DFT results

DFT-LDA run on W2MoO9 (P4/mmm, No. 123) finished: near-Fermi-level density of states (DOS, window half-width ≈ 0.4 eV) = 0.134 states/eV per atom
r2SCAN meta-GGA run on BaMgB8 (Pmn2_1, No. 31) (remark: doubtful) finished: near-Fermi-level density of states (DOS, window half-width ≈ 0.4 eV) = 0.045 states/eV per atom
r2SCAN+rVV10 run on MoReS2Te2 (Pm), at 2 GPa (remark: doubtful: the average over energy may be far from the value at the Fermi level itself, and can even change the other way) finished: near-Fermi-level density of states (DOS, window half-width ≈ 0.4 eV) = 0.198 states/eV per atom
DFT-LDA run on Zr10Al6O (P-31m, No. 162), (11-20) biaxial strain, ε = -3.6% finished: near-Fermi-level density of states (DOS, window half-width ≈ 0.4 eV) = 0.789 states/eV per atom